hexagonal SrZnSi (space group P63/mmc, #194) / HISS / calculated band-gap energy: 0.0 eV
tetragonal AgInSn (space group I4mm, #107) / r2SCAN / calculated band-gap energy: 0.0 eV
monoclinic BaZrAsPO8 (space group Cm, #8), -0.8% biaxial strain in the (001) plane / DSH / calculated band-gap energy: 8.3 eV
monoclinic Mg3VO4 (space group P2/c, #13), -2.4% biaxial strain in the (100) plane / r2SCAN / calculated band-gap energy: 2.4 eV
Y3GaSe2 (space group Immm), -2% biaxial strain in the (001) plane / HSE03 / calculated band-gap energy: 0.0 eV
Pt2Cu (space group C2/c) / HSE06 / calculated band-gap energy: 0.0 eV
tetragonal Ba2MgSe2Cl2 (space group I4/mmm, #139) / evGW0@r2SCAN / calculated band-gap energy: 3.7 eV
rhombohedral Ga5Al2P3Sb4 (space group R3m, #160) / LDA / calculated band-gap energy: 0.0 eV